Calculated properties

r2SCAN+U+rVV10 gives CsNiI3 [P63/mmc] an elastic constant C$_{11}$ of 31.9 GPa, an elastic constant C$_{12}$ of 10.6 GPa, an elastic constant C$_{13}$ of 6.1 GPa, an elastic constant C$_{33}$ of 43.2 GPa and an elastic constant C$_{44}$ of 3.1 GPa.